Computed values

crystal  symmetry  method  result
Gd2Be2GeO7  P-421m  r2SCAN meta-GGA  r.m.s. amplitude of thermal vibration of Gd along the c-axis at T = 298 K 0.067 Å; u_rms of Gd perpendicular to c at 298 K 0.063 Å; r.m.s. amplitude of thermal vibration of Be along the c-axis at T = 298 K 0.068 Å; u_rms of Be perpendicular to c at 298 K 0.073 Å; r.m.s. amplitude of thermal vibration of Ge along the c-axis at T = 298 K 0.058 Å; u_rms of Ge perpendicular to c at 298 K 0.056 Å
La2CuZnAs2O2  P-4m2  r2SCAN meta-GGA  mean phonon frequency ⟨ω⟩ for La atoms 132 cm⁻¹; mean phonon frequency ⟨ω⟩ for Cu atoms 110 cm⁻¹; mean phonon frequency ⟨ω⟩ for Zn atoms 133 cm⁻¹; mean phonon frequency ⟨ω⟩ for As atoms 148 cm⁻¹; mean phonon frequency ⟨ω⟩ for O atoms 371 cm⁻¹
FeNbF6  P-1  r²SCAN+U  vib. free energy (50 K) 48 meV/atom; vib. free energy (100 K) 45 meV/atom; vib. free energy (200 K) 31 meV/atom; vib. free energy (298 K) 8 meV/atom; vib. free energy (600 K) -103 meV/atom; vib. free energy (1000 K) -308 meV/atom
Li6FeCl8  I4/mmm  r²SCAN+U  net spin moment 0.0 μB/atom